## reaction of gaseous HfI<sub>4</sub> with 4 SiH<sub>4</sub>(g) to give solid HfSi<sub>2</sub>, 2 SiI<sub>2</sub>(g) and 8 H<sub>2</sub>(g)
optB88-vdW//rev-vdW-DF2 results
remark: this method missed its lab check, putting depositions too far uphill
ΔE<sub>elec</sub> of reaction: 3.17 eV
Δ<sub>r</sub>G at 200 °C, p<sub>i</sub> = 1 bar for every gas: 0.12 eV
Δ<sub>r</sub>G at 300 °C, p<sub>i</sub> = 1 bar for every gas: -0.45 eV
Δ<sub>r</sub>G at 400 °C, p<sub>i</sub> = 1 bar for every gas: -1.05 eV

## the reaction Ru(C6H6)(chd)(g) + Al(C2H5)3(g) → RuAl(s) + 2 C6H6(g) + 3 C2H4(g) + 5/2 H2(g), chd: 1,3-cyclohexadiene
RPBE//rev-vdW-DF2 results
remark: this method missed its lab check, putting depositions too far uphill
ΔE<sub>elec</sub> of reaction: -0.28 eV
Δ<sub>r</sub>G at 200 °C, p<sub>i</sub> = 1 bar for every gas: -4.34 eV
Δ<sub>r</sub>G at 300 °C, p<sub>i</sub> = 1 bar for every gas: -5.05 eV
Δ<sub>r</sub>G at 400 °C, p<sub>i</sub> = 1 bar for every gas: -5.75 eV

## reaction Mo((CH3)3CN)2(N(CH3)2)2(g) + 8 O3(g) → Mo(s) + 12 CO2(g) + 15 H2(g) + 2 N2(g)
optB88-vdW//rev-vdW-DF2 results
remark: this method missed its lab check, putting depositions too far uphill
ΔE<sub>elec</sub> of reaction: -52.72 eV
Δ<sub>r</sub>G at 200 °C, p<sub>i</sub> = 1 bar for every gas: -67.35 eV
Δ<sub>r</sub>G at 300 °C, p<sub>i</sub> = 1 bar for every gas: -69.84 eV
Δ<sub>r</sub>G at 400 °C, p<sub>i</sub> = 1 bar for every gas: -72.36 eV

## reaction Ru(acac)2(CO)2(g) + 6 AlH3(N(CH3)3)(g) → RuAl6(s) + 6 N(CH3)3(g) + 2 CH3CHCH2(g) + 6 CO(g) + 10 H2(g), acac: acetylacetonate
RPBE//rev-vdW-DF2 results
remark: this method missed its lab check, putting depositions too far uphill
ΔE<sub>elec</sub> of reaction: 2.47 eV
Δ<sub>r</sub>G at 200 °C, p<sub>i</sub> = 1 bar for every gas: -9.68 eV
Δ<sub>r</sub>G at 300 °C, p<sub>i</sub> = 1 bar for every gas: -11.96 eV
Δ<sub>r</sub>G at 400 °C, p<sub>i</sub> = 1 bar for every gas: -14.26 eV

## reaction Ti(N(CH3)2)3Cp(g) + 33/8 SiH2Cl2(g) → TiSi(s) + 2 SiHCl3(g) + 3 CH3NCH2(g) + 9/8 SiCl2(g) + 5/2 C2H4(g) + 17/8 H2(g)
optB88-vdW//rev-vdW-DF2 results
remark: this method missed its lab check, putting depositions too far uphill
ΔE<sub>elec</sub> of reaction: 5.81 eV
Δ<sub>r</sub>G at 200 °C, p<sub>i</sub> = 1 bar for every gas: 1.47 eV
Δ<sub>r</sub>G at 300 °C, p<sub>i</sub> = 1 bar for every gas: 0.64 eV
Δ<sub>r</sub>G at 400 °C, p<sub>i</sub> = 1 bar for every gas: -0.18 eV

## reaction 2 ZrCp2Cl2(g) + 6 H2(g) + 2 SiH4(g) → ZrSi2(s) + ZrCl4(g) + 10 C2H4(g)
optB88-vdW//rev-vdW-DF2 results
remark: this method missed its lab check, putting depositions too far uphill
ΔE<sub>elec</sub> of reaction: 2.63 eV
Δ<sub>r</sub>G at 200 °C, p<sub>i</sub> = 1 bar for every gas: 1.65 eV
Δ<sub>r</sub>G at 300 °C, p<sub>i</sub> = 1 bar for every gas: 1.21 eV
Δ<sub>r</sub>G at 400 °C, p<sub>i</sub> = 1 bar for every gas: 0.80 eV

## reaction Cu(acac)2(g) + Al(CH3)3(g) + 5/2 H2(g) → CuAl(s) + 2 CH3C(O)CHCCH2(g) + 3 CH4(g) + 2 H2O(g), acac: acetylacetonate
optB88-vdW//rev-vdW-DF2 results
remark: this method missed its lab check, putting depositions too far uphill
ΔE<sub>elec</sub> of reaction: 0.51 eV
Δ<sub>r</sub>G at 200 °C, p<sub>i</sub> = 1 bar for every gas: -1.21 eV
Δ<sub>r</sub>G at 300 °C, p<sub>i</sub> = 1 bar for every gas: -1.60 eV
Δ<sub>r</sub>G at 400 °C, p<sub>i</sub> = 1 bar for every gas: -1.98 eV

## the reaction MoCl5(g) + H2(g) + NH3(g) → MoN(s) + 5 HCl(g)
RPBE//rev-vdW-DF2 results
remark: this method missed its lab check, putting depositions too far uphill
ΔE<sub>elec</sub> of reaction: 0.85 eV
Δ<sub>r</sub>G at 200 °C, p<sub>i</sub> = 1 bar for every gas: -0.58 eV
Δ<sub>r</sub>G at 300 °C, p<sub>i</sub> = 1 bar for every gas: -0.82 eV
Δ<sub>r</sub>G at 400 °C, p<sub>i</sub> = 1 bar for every gas: -1.05 eV

## the reaction Ni(CH2CHCH2)2(g) + 12 O3(g) → Ni(s) + 6 CO2(g) + 5 H2(g) + 12 O2(g)
RPBE//rev-vdW-DF2 results
remark: this method missed its lab check, putting depositions too far uphill
ΔE<sub>elec</sub> of reaction: -41.74 eV
Δ<sub>r</sub>G at 200 °C, p<sub>i</sub> = 1 bar for every gas: -48.58 eV
Δ<sub>r</sub>G at 300 °C, p<sub>i</sub> = 1 bar for every gas: -49.88 eV
Δ<sub>r</sub>G at 400 °C, p<sub>i</sub> = 1 bar for every gas: -51.17 eV

## reaction Ru(hfac)2(CO)2(g) + SiH(CH3)3(g) → Ru(s) + SiH3OC(CF3)(CHC(CF3)(O))(g) + Hhfac(g) + 3/2 C2H4(g) + 2 CO(g), Hhfac: hexafluoroacetylacetone (enol), hfac: hexafluoroacetylacetonate
rev-vdW-DF2 results
remark: this method missed its lab check, putting depositions too far uphill
ΔE<sub>elec</sub> of reaction: 4.53 eV
Δ<sub>r</sub>G at 200 °C, p<sub>i</sub> = 1 bar for every gas: 1.43 eV
Δ<sub>r</sub>G at 300 °C, p<sub>i</sub> = 1 bar for every gas: 0.85 eV
Δ<sub>r</sub>G at 400 °C, p<sub>i</sub> = 1 bar for every gas: 0.28 eV

## the reaction 1/2 [Al(N(CH3)2)3]2(g) + 1/3 [CuCl]3(g) → Cu(s) + Al(N(CH3)2)2Cl(g) + 1/2 HN(CH3)2(g) + 1/2 CH3NCH2(g)
rev-vdW-DF2 results
remark: this method missed its lab check, putting depositions too far uphill
ΔE<sub>elec</sub> of reaction: 0.42 eV
Δ<sub>r</sub>G at 200 °C, p<sub>i</sub> = 1 bar for every gas: -0.67 eV
Δ<sub>r</sub>G at 300 °C, p<sub>i</sub> = 1 bar for every gas: -0.88 eV
Δ<sub>r</sub>G at 400 °C, p<sub>i</sub> = 1 bar for every gas: -1.09 eV

## reaction 17/8 Mo5Si3(s) + Mo(PF3)6(g) → 15/8 Mo3Si(s) + 6 MoP(s) + 9/2 SiF4(g)
rev-vdW-DF2 results
remark: this method missed its lab check, putting depositions too far uphill
ΔE<sub>elec</sub> of reaction: -16.10 eV
Δ<sub>r</sub>G at 200 °C, p<sub>i</sub> = 1 bar for every gas: -18.45 eV
Δ<sub>r</sub>G at 300 °C, p<sub>i</sub> = 1 bar for every gas: -18.89 eV
Δ<sub>r</sub>G at 400 °C, p<sub>i</sub> = 1 bar for every gas: -19.32 eV

## reaction 2 Co(iPr-dad)2(g) + SiHCl3(g) → Co2Si(s) + 21/2 C2H4(g) + 8 HCN(g) + 3 CH4(g) + 3 HCl(g), iPr-dad: 1,4-diisopropyl-1,4-diazabutadiene
rev-vdW-DF2 results
remark: this method missed its lab check, putting depositions too far uphill
ΔE<sub>elec</sub> of reaction: 19.24 eV
Δ<sub>r</sub>G at 200 °C, p<sub>i</sub> = 1 bar for every gas: 0.79 eV
Δ<sub>r</sub>G at 300 °C, p<sub>i</sub> = 1 bar for every gas: -2.62 eV
Δ<sub>r</sub>G at 400 °C, p<sub>i</sub> = 1 bar for every gas: -6.01 eV

## reaction Cu(hfac)(cod)(g) + 3 [Al(CH3)2Cl]2(g) → CuAl2(s) + Al(hfac)(CH3)2(g) + 3 Al(CH3)Cl2(g) + cod(g) + 7/3 CH3CCH(g) + 35/6 H2(g), cod: 1,5-cyclooctadiene, hfac: hexafluoroacetylacetonate
rev-vdW-DF2 results
remark: this method missed its lab check, putting depositions too far uphill
ΔE<sub>elec</sub> of reaction: 8.56 eV
Δ<sub>r</sub>G at 200 °C, p<sub>i</sub> = 1 bar for every gas: 1.57 eV
Δ<sub>r</sub>G at 300 °C, p<sub>i</sub> = 1 bar for every gas: 0.37 eV
Δ<sub>r</sub>G at 400 °C, p<sub>i</sub> = 1 bar for every gas: -0.83 eV

## reaction 1.362 W(s) + CH3OH(g) → 0.02128 W17O47(s) + WC(s) + 2 H2(g)
r2SCAN+rVV10//rev-vdW-DF2 results
remark: not checked against measurements
ΔE<sub>elec</sub> of reaction: -1.20 eV
Δ<sub>r</sub>G at 200 °C, p<sub>i</sub> = 1 bar for every gas: -1.90 eV
Δ<sub>r</sub>G at 300 °C, p<sub>i</sub> = 1 bar for every gas: -1.96 eV
Δ<sub>r</sub>G at 400 °C, p<sub>i</sub> = 1 bar for every gas: -2.02 eV

## reaction 5 Ti(CH3)2Cp2(g) + 3 SiH3CH3(g) → Ti5Si3(s) + 10 CpH(g) + 13/2 C2H4(g) + 6 H2(g)
optB88-vdW//rev-vdW-DF2 results
remark: this method missed its lab check, putting depositions too far uphill
ΔE<sub>elec</sub> of reaction: 11.39 eV
Δ<sub>r</sub>G at 200 °C, p<sub>i</sub> = 1 bar for every gas: 0.62 eV
Δ<sub>r</sub>G at 300 °C, p<sub>i</sub> = 1 bar for every gas: -1.41 eV
Δ<sub>r</sub>G at 400 °C, p<sub>i</sub> = 1 bar for every gas: -3.40 eV